Calculated properties

Compound; System; Theory; Remark; Result
additional He atom in a-Ta36Si14N50; in one cell, at the most stable site, with nearby atoms N 2.48, N 2.52, N 2.54, N 2.55, N 2.57, N 2.59, Si 2.66, Ta 2.68, Ta 2.77, N 2.80, Ta 2.93, Ta 3.16, Ta 3.18, Ta 3.22 Å away, without zero-point energy; r²SCAN; "not checked against measurements; a cell of the glass isn't fully settled; a learned potential made the glass"; solution energy of helium at the most stable site per atom, w.r.t. He gas 0.58 eV
H3PO4 attack on an Al(NH2)2(NH3)-NHAl(NH2)2(NH3) cluster representing AlN with Al–N bond rupture in aqueous medium; 3 further explicit waters, etchant at 1 mol/L, a path on which the metal first binds the new group; ωB97M-V/C-PCM//B3LYP-D4; "this method missed its lab check; the change with temperature is unreliable; the metal has fewer neighbors than in many solids, so may react far more easily than its film; the metal may hold too few waters; ωB97M-V's barriers on metals are below measured ones; forms with a further bridge, which can be much lower, were left out"; "decadic logarithm of the Eyring–Polanyi rate per bond in s⁻¹ at 80 °C with etchant at 1 mol dm⁻³ 5.9; decadic logarithm of the Eyring–Polanyi rate per bond in s⁻¹ at 160 °C with etchant at 1 mol dm⁻³ 7.3"
a-SiO2 surface at a coverage of 4.1 OH/nm²; "band of the C-C stretch of CH bonded to two C and Hf (the lower in wavenumber of 2 such; one mode per cell) at the reacting site before the step O-H* + O-Hf(C5H5)(NMe2)2* → (O)2Hf(C5H5)(NMe2)* + HNMe2 (earlier: HfCp(NMe2)3 binds at O-H and loses NMe2 as HNMe2), 1.5 nm² cell"; rev-vdW-DF2; "not checked against measurements; one small patch, and a learned potential made the glass"; IR intensity per cell with the field normal to the surface 0.1 km/mol
Si3Ge (P-4m2) with Tl on 6.25% of the Ge sites (7.5×10²⁰ cm⁻³); ordered alloy, periodic array of neutral dopants, at the undoped r2SCAN lattice, no spin-orbit coupling; LAK on r²SCAN geometries; "the same calculation in HSE06 missed its lab check; the mass is rough, as the band is strongly mixed"; "hole optical mass 0.373 m_0; unscreened plasma frequency 1.67 eV"
a single Pd adatom at a B step (with a triangular microfacet) of Ti(0001); -; GGA-PBEsol; the same calculation in r2SCAN+rVV10 missed its lab check on metal adatoms; adatom binding energy at the foot of the step, relative to the free atom (negative if bound) -5.655 eV
amorphous 2:3:1 indium-gallium-zinc oxide; "O atom (neighbours Ga at 1.83 Å (which has 4 O), Zn at 1.89 Å (5 O), In at 2.16 Å (5 O); 2.97 Å from the defect) at an O vacancy (charge 0; the missing O was bonded to 2 In and 1 Ga; nearest metals Ga at 1.5 Å, In at 2.4 Å, In at 2.5 Å, Zn at 2.9 Å and Ga at 2.9 Å)"; LAK on r²SCAN geometries; "such values missed their lab check; a learned potential made the glass; the sign means little, as η is near 1"; "C_Q(¹⁷O) 4.13 MHz; quadrupole asymmetry parameter η 1"
hydroxylated monoclinic HfO2(-111), 2.3 terminal and 2.3 bridging OH groups per square nanometre, after 4.6 OH-to-fluorine exchanges per square nanometre; one impact of a neutral 25 eV Ar atom, incident along the normal, aimed at a point 0.1 Å from the highest Hf atom, on a line that passes 1.88 Å from F 0.6 Å above the top and 0.10 Å from Hf 0.4 Å below the top, slab at 0 K, depths below the host's highest atom, negative above it; r²SCAN molecular dynamics; "the total energy wasn't well conserved; one trajectory, not a mean"; "projectile KE after 1.2 fs 25.02 eV; projectile KE after 7.1 fs 25.06 eV; projectile KE after 13 fs 25.07 eV; projectile KE after 18.9 fs 24.43 eV; projectile KE after 24.9 fs 17.44 eV; projectile KE after 30 fs 1.19 eV"
cluster of 2 Zn atoms on the clean β-Mo2N(001) surface; lowest form found, unreacted with the surface; GGA-PBEsol; the same calculation in r2SCAN+rVV10 missed its lab check; "energy per atom to break the cluster up completely into isolated adatoms on the surface -0.26 eV; reaction energy for cluster(N) → cluster(N−1) + isolated adatom, all adsorbed -0.52 eV; ΔE per atom relative to bulk metal 0.06 eV; average energy per atom needed to remove all atoms of the cluster from the surface to vacuum as free atoms 1.52 eV"
interstitial O near the interfaces of Hf0.5Zr0.5O2 on an interfacial SiO2 layer on Si(001); 0.3 Å into the amorphous Hf0.5Zr0.5O2 from interface 2, the first interface of SiO2 with Hf0.5Zr0.5O2, bonded to 1 Hf + 1 O + 1 Zr at charge 0, bonded to 1 Si + 1 Zr at charge -2, Fermi level at the VBM of Si, against O2 molecules; HSE; "one site in one model; not checked against measurements"; E_f (q = 0) 1.29 eV
(0001) surface of β-Si3N4 bearing 6.0 NH2 and 6.0 NH per square nanometer; "band of the rock of CH2 bonded to C and N (mixed with the rock of CH3 bonded to C; one mode per cell) at the reacting site after the step N-H* + Hf(NEtMe)4 → N-Hf(NEtMe)3* + HNEtMe, 1.5 nm² cell"; rev-vdW-DF2; "such values missed their lab check in r2SCAN+rVV10; the product may have lower forms"; wave number (harmonic) 782 cm-1
wurtzite zinc(II) oxide; (S(O) + V(Zn)) complex, charge +1, spin 1/2, about C1 symmetry, nucleus: Zn with 3 O at 1.92 to 1.93 Å and 1 S at 2.69 Å, 2.69 Å from the atom with the most spin; PBEsol on HSE06 geometries; the isotropic part lacks core polarization; "isotropic hyperfine coupling constant of ⁶⁷Zn 15.0 MHz; b(⁶⁷Zn) (hyperfine convention A∥ = a + 2b) 4.34 MHz"
O vacancy with added F near the amorphous ZrO2/amorphous Al2O3 interface; 5.2 Å into the amorphous Al2O3 from interface 1; HISS; "one site in one model; a metastable level in HSE06; a nearby site is lower; a lower state of another sort isn't counted; the same calculation in HSE06 missed its lab check"; (+2/+1) charge transition level above the VBM of amorphous ZrO2 1.34 eV
Si3H8* → SiH3SiH2* + SiH3* on CoSi2(111) with Si termination and a PF3 precoverage of 1.8 per nm²; 1.12 nm² cell; rev-vdW-DF2; "not checked against measurements; an adsorbed state may be short-lived"; reaction energy with each species adsorbed separately -1.25 eV
Si3N4/Si(001) interface; "N atom (bonded to 1 H at 1.03 Å and 3 Si at 1.84 to 1.89 Å; 3.4 Å from the defect's centre; 1.4 Å into the amorphous Si3N4 from the interface) at interstitial H (charge +1; 0.4 Å into the amorphous Si3N4 from the interface) in a stack"; HSE06 ΔSCF; "atoms' shifts narrowly missed their lab check; one small model of the interface; a bond of the stack has broken"; N 1s core-level shift with respect to the mean binding energy in the interior of a-Si3N4 without the defect 1.98 eV
gaseous GaEtCl; name: chloro(ethyl)gallium; binary-encounter-Bethe (BEB) theory on G0W0 levels//ωB97X-D3(BJ); this method missed its lab check; maximum of the total ionization cross section σ_ion(E) for electron collisions 12.9 Å²
AlN(10-10) with NH2 and H coadsorbed one per site on all first-layer Al and N atoms respectively; "band of the rock of NH2 bonded to Al (the lower in wavenumber of 2 such; 2 modes per cell) at the reacting site after the step N-H* + HfCl4 → N-HfCl3* + HCl, 0.9 nm² cell"; r²SCAN+rVV10; "not checked against measurements; noisy force constants; the product may have lower forms; less sure, as it couples to atoms that were held"; IR intensity per cell with the field normal to the surface 1.3 km/mol